Simulation summary

In5RhCe (P4/mmm) | revPBE | net magnetic moment μ 0.13 μB/atom
Na2SO4-V | PBE+D3 | calculated direct band gap 5.21 eV